Crystal  System  Functional  Remark  ⟨d⟩ of the stretching bonds [Å]
α-cristobalite SiO2(101) surface with 4.9 single silanol groups per nm²  band of the O-H stretch of hydrogen-bonded OH bonded to Si (one mode per cell) at the reacting site after the step O-HfCl3* + H2O2 → O-HfCl2(OOH)* + HCl (earlier: HfCl4 binds at O-H and loses Cl as HCl), 1.6 nm² cell  HSE06-D3(BJ)  the product may have lower forms  0.969